Simulation summary

Within r2SCAN+U+V (U and V by linear response), LiV2F6 in R3 (element: V) is found to have a highest r2SCAN+U+V on-site magnetic moment of 2.28 μB. Within r2SCAN+U+V (U and V by linear response), rhombohedral NiCoF6 in R-3, #148 (element: Co) is found to have a highest r2SCAN+U+V on-site magnetic moment of 1.77 μB. orthorhombic Ag2CoSe2 in Ibam, #72 (element: Co) was studied in r2SCAN+U+V (U and V by linear response), where its highest r2SCAN+U+V on-site magnetic moment equals 2.54 μB. monoclinic KVMoF6 in Cm, #8 (element: V) was studied in r2SCAN+U+V (U and V by linear response), where its highest r2SCAN+U+V on-site magnetic moment equals 2.30 μB. Within r2SCAN+U+V (U and V by linear response), CoFe2O2F4 in P42/mnm (element: Co) is found to have a highest r2SCAN+U+V on-site magnetic moment of 3.96 μB. orthorhombic scandium(III) telluride in Fddd, #70 (element: Sc) was studied in r2SCAN+U+V (U and V by linear response), where its highest r2SCAN+U+V on-site magnetic moment equals 0.00 μB. Within r2SCAN+U+V (U and V by linear response), Ba2MnIF5 in C2/m (element: Mn) is found to have a highest r2SCAN+U+V on-site magnetic moment of 4.19 μB. Mn2FeOF5 in P-421m (element: Mn) was studied in r2SCAN+U+V (U and V by linear response), where its highest r2SCAN+U+V on-site magnetic moment equals 4.27 μB.